We ran DFT-r2SCAN on Ga2AuAg2 in C2/c, #15 and found that its N(EF) is 0.27 per eV per atom. When KFe3Cl8 in C2/m is calculated with r²SCAN+U+rVV10, the calculated band gap of the insulating spin channel is 3.24 eV. When Sr3CdTa2O9 in C2 is calculated with DFT-HSE06, the calculated energy band gap is 5.27 eV. We ran DFT-r2SCAN on Cu3TlSe2 in C2/m, #12 and found that its energy above hull (E_hull) is 20 meV/atom, its cohesive energy Ec is 3.38 eV per atom, its ρ is 7.78 g/cc and its energy of formation including the spin-orbit interaction is -0.221 eV per atom. We ran r²SCAN+rVV10 on PdTl2I2Br2 in Pmm2, #25 and found that its Tl 6s PDOS per atom integrated over occupied states is 2.0, its band center ε_6s − E_VBM of occupied Tl states is -4.05 eV, its Tl 6p PDOS per atom integrated over occupied states is 0.9, its Pd 4d PDOS per atom integrated over occupied states is 9.0, its band center ε_4d − E_VBM of occupied Pd states is -2.05 eV and its I 5p PDOS per atom integrated over occupied states is 5.1. We ran DFT-r2SCAN on V2PtN in R-3m and found that its net magnetic moment μ is 0.00 μ_B/atom. When Cu2NiLa8 in C2/m, #12 is calculated with DFT-r2SCAN, the mean La Bader volume is 29.5 Å³, the mean Ni Bader volume is 28.5 Å³ and the mean Cu Bader volume is 28.4 Å³. We ran DFT-HSE06 on ordered Rb0.5Na0.5SnBr3 in R3, #146 and found that its calculated direct gap Eg^dir is 2.34 eV, its bandgap calculated with spin–orbit coupling (SOC) is 2.02 eV and its calculated minimum vertical band gap in the presence of SOC is 2.06 eV. We ran DFT-r2SCAN on W3V2Ta3 in Immm, #71 and found that its distance between the nearest vanadium and tungsten atoms is 2.58 Å, its distance between the nearest tantalum and vanadium atoms is 2.73 Å and its distance between the nearest tantalum and tungsten atoms is 2.78 Å. When Ir2TiHfCa in I-4m2, #119 is calculated with DFT-r2SCAN, the unscreened plasma frequency is 3.36 eV, the vF,rms is 3.50 ×10⁵ m/s, the λ × ρ0 is 17.1 ×10⁻¹⁶ Ω m², the smallest intraband plasma frequency is 3.08 eV, the largest principal value of ωp is 3.87 eV and the resistivity × MFP along the best axis is 13.7 ×10⁻¹⁶ Ω m². When Pd2MnTe2 in Ibam, #72 is calculated with DFT-r2SCAN, the maximum spin moment within an atomic sphere is 3.95 μ_B. We ran DFT-r2SCAN on V2CrNiIr2Al2 in P-4m2 and found that its Curie point temperature is 703 K, its magnetic transition temperature from mean-field theory (MFT) is 1200 K, its paramagnetic Curie temperature θp is -1540 K and its magnon bandwidth W is 491 meV. When CuSnIrS4 in Imma is calculated with DFT-r2SCAN, the compression modulus is 96 GPa. When SnHgCu2S4 in Pmn2_1, #31 is calculated with DFT-r2SCAN, the Cu 3d PDOS per atom integrated over occupied states is 9.7, the occupied Cu 3d band center relative to the Fermi level is -1.91 eV, the Hg 5d PDOS per atom integrated over occupied states is 10, the occupied Hg 5d band center relative to the Fermi level is -7.39 eV, the Sn 5s PDOS per atom integrated over occupied states is 1.2 and the occupied Sn 5s band center relative to the Fermi level is -9.18 eV. We ran DFT-r2SCAN on IrMnCaSi2 in I-4m2, #119 and found that its unscreened intraband plasma energy is 3.69 eV, its energy of the lowest plasmon mode is 17.65 eV, its solar energy absorption of an opaque layer is 50 %, its T_lum (film thickness 10 nm) is 29 %, its bandwidth of hyperbolic dispersion is 0.00 eV and its mean interband ε″ (800–2500 nm) is 24. We ran r²SCAN+U shifted to the HSE06 gap on B-site ordered inverse spinel NFO in P4_122, #91 and found that its lowest photon energy with direct absorption coefficient α_dir ≥ 1 μm⁻¹ is 3.55 eV, its calculated onset–gap separation (E_onset − E_gap) is 0.54 eV, its lowest photon energy with direct absorption coefficient α_dir ≥ 10 μm⁻¹ is 3.91 eV, its coefficient of direct absorption for 589 nm light is 0.00 per μm and its maximum theoretical PV efficiency for a 0.5-micrometer-thick absorber (direct absorption only) is 0.9 %.